First-principles data

At the r²SCAN level, La3Co2Ga3 (space group C2/m) shows a theoretical band gap of 0.00 eV.

According to HSE06, InWO4 (space group Cmmm) (remark: the magnetic order is undecided) has a net magnetic moment μ of 0.17 μB per atom.

At the r2SCAN+rVV10 level, the BaZn(CN2)2 (100) surface (space group Pbca) shows an E_surf of 0.56 J/m².

At the HSE06 level, Gd3Y13O24 (space group P1) shows a theoretical direct band gap of 5.54 eV and a theoretical band gap in the presence of spin-orbit coupling of 5.50 eV.

According to r²SCAN, the Ta4Nb2C5 (131) surface (space group C2/m) has a work function of 3.62 eV.

At the HSE06 level, a neutral V_S center in LiCd2InS4 (space group I-42m) (under sulfur-rich conditions) shows a ΔEf of 2.75 eV.

At the r²SCAN level, Zn3BeS4 (space group I-42m) shows a mean atomic volume of 18.1 Å3/atom.

At the HSE06 level, La36W5SbO72 (space group P-1) shows a theoretical band gap of 0.00 eV.

At the HSE06 level, BiCuPdS3 (space group P2_12_12_1) shows a theoretical direct band gap of 1.30 eV and a theoretical band gap in the presence of spin-orbit coupling of 1.09 eV.

At the r²SCAN level, BaPd2In3 (space group P6/mmm) shows a net magnetic moment μ of 0.00 μB per atom.

At the r2SCAN+rVV10 level, InGa3N4 (space group Cm) shows a bulk elastic modulus of 181 GPa.

According to r2SCAN+U, Y24Cu7CoO48 (space group P-1) has a shear modulus of 68 GPa and a Young's modulus of elasticity of 178 GPa.